AlPSiS (No. 156), two-dimensional crystal, 2-layer-thick film
functional: HLE16
remark: doubtful
valence band maximum below the vacuum level: 7.59 eV

CsMgI3 (P63/mmc), (10-10) surface, 14.1 Å film
functional: sX-LDA
valence band maximum below the vacuum level: 5.93 eV

MgPbSe2 (No. 160), (11-20)-oriented surface, 12.0 Å thick film
functional: HSE06
valence band maximum below the vacuum level: 5.11 eV

TlAlPo2 (No. 140), (1 0 1)-oriented surface, 8.1 Å thick film
functional: PBEsol
valence band maximum below the vacuum level: 4.68 eV

ordered Mg2Si0.25Sn0.75 (No. 221), (1 1 1)-oriented surface, 3.8 Å thick film
functional: HSE06
valence band maximum below the vacuum level: 3.84 eV

ordered PbS0.2Se0.6Te0.2 (No. 107), (1 0 0)-oriented surface, 6.5 Å thick film
functional: r2SCAN
valence band maximum below the vacuum level: 4.62 eV

ordered NiSe1.5S0.5, two-dimensional crystal
functional: PBEsol
valence band maximum below the vacuum level: 5.03 eV

CuV2F12 (P-1), sheet, 1 layer
functional: HSE06+D3(BJ)
valence band maximum below the vacuum level: 10.16 eV

Cs2PdHgCl6 (I4/mmm), (100) surface, 14.8 Å film
functional: TASK
valence band maximum below the vacuum level: 6.06 eV

TlCNS (No. 57), (0 1 0)-oriented surface, 13.3 Å thick film
functional: HSE06
valence band maximum below the vacuum level: 6.16 eV

Ba2InPbP, (010)-oriented film, thickness: approx. 10 Å, indexing: ordered cell, substitution: Ga for outermost In
functional: r2SCAN
valence band maximum below the vacuum level: 3.14 eV

WMoSSe3 (Pm), sheet, 2 layers
functional: r2SCAN+D3(BJ)
remark: doubtful
valence band maximum below the vacuum level: 5.57 eV

GeHfO3 (No. 160), (11-20)-oriented surface, 8.6 Å thick film
functional: EV93
valence band maximum below the vacuum level: 5.49 eV

BaMgBiF (No. 129), (1 0 0)-oriented surface, 7.0 Å thick film
functional: HISS+SOC
valence band maximum below the vacuum level: 3.39 eV

BeZnS2 (No. 33), (1 0 0)-oriented surface, 12.4 Å thick film
functional: WC
valence band maximum below the vacuum level: 6.26 eV

BaRh2Zn (R3m), (11-20) surface, 4.4 Å film
functional: HISS+SOC
valence band maximum below the vacuum level: 3.86 eV

ordered Hg0.5Zn0.5Te (No. 31), (1 0 0)-oriented surface, 6.6 Å thick film
functional: PBEsol
valence band maximum below the vacuum level: 5.07 eV

Cu2ZnSiS3Te (No. 8), (0 1 0)-oriented surface, 11.3 Å thick film
functional: r2SCAN
valence band maximum below the vacuum level: 5.67 eV

ordered Hg0.4Zn0.6S0.8Se0.2 (No. 119), (1 0 0)-oriented surface, 3.9 Å thick film
functional: PBEsol
valence band maximum below the vacuum level: 5.62 eV

Cs2PoCl2Br4 (I4/mmm), (101) surface, 12.5 Å film
functional: PBEsol
valence band maximum below the vacuum level: 6.36 eV

Ra2TeH2 (I4/mmm), (101) surface, 12.7 Å film
functional: TASK
valence band maximum below the vacuum level: 2.31 eV

CuVO3 (No. 8), (0 1 0)-oriented surface, 11.0 Å thick film
functional: r2SCAN
valence band maximum below the vacuum level: 4.73 eV

MgGa2GeO6 (No. 15), (1 1 0)-oriented surface, 12.9 Å thick film
functional: r2SCAN+D3(BJ)
valence band maximum below the vacuum level: 7.60 eV

LiCaGaF6 (No. 149), (11-20)-oriented surface, 10.2 Å thick film
functional: r2SCAN-L
valence band maximum below the vacuum level: 8.44 eV

MnBiO4 (I41/amd), (110) surface, 5.1 Å film
functional: r2SCAN
valence band maximum below the vacuum level: 5.80 eV

SrRhO6At (No. 149), (11-20)-oriented surface, 5.4 Å thick film
functional: HSE06
valence band maximum below the vacuum level: 6.41 eV

ordered In0.25Ga0.75Se0.75S0.25, two-dimensional crystal
functional: PBEsol
valence band maximum below the vacuum level: 5.94 eV

LaPTe, (010)-oriented film, thickness: approx. 8 Å, indexing: ordered cell, substitution: S for outermost Te
functional: r2SCAN
valence band maximum below the vacuum level: 4.08 eV

hexagonal CsVCl3 (P63/mmc), (11-20) surface, 10.8 Å film
functional: r2SCAN
remark: not the ground state
valence band maximum below the vacuum level: 3.52 eV

ordered In0.25Al0.75P (No. 8), (0 1 0)-oriented surface, 7.9 Å thick film
functional: HISS
valence band maximum below the vacuum level: 6.47 eV

AgPSe (Pnma), (100) surface, 18.4 Å film
functional: HISS+SOC
valence band maximum below the vacuum level: 4.79 eV

LaTaN2O (No. 11), (0 1 0)-oriented surface, 7.8 Å thick film
functional: PBEsol
valence band maximum below the vacuum level: 4.28 eV